formula & space group & theory & result \\
\hline
tetragonal CaNiBN & P4/nmm & DFT-r2SCAN & mean Bader basin volume (Ca) 11.6 Å³; mean Bader basin volume (Ni) 12.5 Å³; mean Bader basin volume (B) 6.2 Å³; mean Bader basin volume (N) 16.3 Å³ \\
rhombohedral Na2PbHf3O8 & R3m & DFT-HSE06 & calculated least direct gap 4.91 eV; calculated band gap with spin-orbit coupling 4.38 eV; calculated least direct gap with spin-orbit coupling 4.46 eV \\